We ran PBEsol ΔSCF on r2SCAN geometries on the Re-C pair (Re_Mo–C_S) in 2H-MoS2 (2H polytype, at the measured lattice, charge +1, atom: Re with 1 C at 2.01 Å and 5 S at 2.39 to 2.40 Å, part of the defect) (remark: such values missed their lab check, which had only other elements; the frozen core may make Re's shifts too large) and found that its core-level Re 4f binding-energy shift (relative to Re on Mo's site at charge +1) is -0.18 eV.